First-principles data

formula & case & theory & remark & log10 of the forward rate per site in s⁻¹, ignoring the reverse reaction (250 °C) \\
\hline
clean W(110) surface & reaction Hf(MeCp)2Me(OMe) → Hf(MeCp)2(OMe)* + Me* (Hf(MeCp)2Me(OMe) = methoxo(methyl)bis(methylcyclopentadienyl)hafnium) at a full inhibitor layer of acetylacetone (enol) (bound by Hacac → C5H7O2* + ½ H2; 2.7 per nm²), less one molecule per cell,, in-plane cell area 1.48 nm², pressure of the gas 10 Pa & transition-state theory on rev-vdW-DF2//r²SCAN+rVV10 & not checked against measurements; no saddle was found; the products lie above the transition state; with estimated vibrations & -1.7 \\
bare Ru(0001) & reaction HfCl4 → HfCl3* + Cl* at a full inhibitor layer of C6H6 (bound by C6H6 → C6H6*; 2.5 per nm²), less one molecule per cell,, 1.57 nm² cell, gas at 10 Pa & transition-state theory on optB88-vdW//r²SCAN+rVV10 & not checked against measurements; no saddle was found; the inhibitors move aside, over an unknown barrier; the products lie above the transition state; with estimated vibrations & 4.1 \\
amorphous SiO2 with 4.1 OH per nm² & reaction O-H* + Ta(NtBu)(NMe2)3 → O-Ta(NHtBu)(NMe2)3* (Ta(NtBu)(NMe2)3 = (tert-butylimido)tris(dimethylamido)tantalum), 1.45 nm² cell, gas at 10 Pa & transition-state theory on optB88-vdW//r²SCAN+rVV10 & r2SCAN+rVV10 missed its lab check on sticking probabilities; no saddle was found; one patch of a glass that a learned potential made; the reference surface relaxed to a lower form; the slab has a lower form & 4.1 \\
a-Ta2O5 with an OH site density of 4.7 sites/nm² & reaction O-H* + Mo(C6H6)2 → O-Mo(C6H6)(C6H6·H)*, in-plane cell area 1.27 nm², pressure of the gas 10 Pa & transition-state theory on r²SCAN+rVV10 & this method missed its lab check on sticking probabilities; a lower path may exist; a structure isn't fully relaxed; one patch of a glass that a learned potential made; the slab has a lower form & -1.4 \\
clean Cu(111) surface & reaction Mo(CO)6 → Mo(CO)5* + CO*, in-plane cell area 0.88 nm², pressure of the gas 10 Pa & transition-state theory on rev-vdW-DF2//r²SCAN+rVV10 & this method missed its lab check on sticking probabilities; no saddle was found & 4.2 \\
Cu2O(100) with 5.6 bridging OH/nm² (model of native copper oxide) & reaction Mo(C6H6)2 → C12H11Mo* + H* (by C-H scission), in-plane cell area 1.43 nm², pressure of the gas 10 Pa & transition-state theory on HSE06-D3(BJ)//r²SCAN+rVV10 & r2SCAN+rVV10 missed its lab check on sticking probabilities; a lower path may exist; a structure isn't fully relaxed & -8.5 \\
amorphous Al2O3 with 7.2 OH per nm² & reaction O-H* + IiPr → O* and (IiPr·H)* (IiPr = 1,3-diisopropylimidazol-2-ylidene), 2.22 nm² cell, gas at 10 Pa & transition-state theory on HSE06-D3(BJ)//r²SCAN+rVV10 & r2SCAN+rVV10 missed its lab check on sticking probabilities; no saddle was found; one patch of a glass that a learned potential made; the path is probably at a poor site; the slab has a lower form & 4.3 \\
β-Si3N4(0001) with surface group densities of 6.0 nm⁻² (OH) and 6.0 nm⁻² (NH) & reaction O-H* + Mo(C6H6)2 → O-Mo(C6H6)(C6H6·H)*, in-plane cell area 1.50 nm², pressure of the gas 10 Pa & transition-state theory on ωB97M-V//r²SCAN+rVV10 & r2SCAN+rVV10 missed its lab check on sticking probabilities; a lower path may exist; a structure isn't fully relaxed; the slab has a lower form & -9.9 \\